Calculated properties

Within LAK on r²SCAN geometries, an O vacancy (charge +1; the missing O was bonded to 1 In and 2 Ga; nearest metals Ga at 1.8 Å, Ga at 2.0 Å, In at 2.5 Å, In at 3.2 Å and Ga at 3.7 Å) in InGaZnO₄ quenched into the amorphous state at 3 K ps⁻¹ (remark: not checked against measurements; a learned potential made the glass; this form is never the stable one in HSE06) is found to have a square root of the second central moment of the full EPR spectrum due to In, Ga and H hyperfine interactions of 45.7 mT, a standard deviation of the complete electron paramagnetic resonance line shape from hyperfine coupling to all indium, gallium and hydrogen nuclei but the single largest contributor of 21.9 mT and a spin participation ratio (as a fraction of a cell of about 170 atoms) of 0.054.